monoclinic BaPdCl6 in #15 | r2SCAN+rVV10 | net magnetic moment: 0.00 μB per atom